First-principles data

## fluorite-type magnesium difluoride
r2SCAN results
ΔE relative to the rutile structure: 160.5 meV/atom

## gamma-magnesium dihydride, relaxed from the Pbcn phase
RPA@r2SCAN results
ΔE relative to the rutile structure: 0.25 meV/atom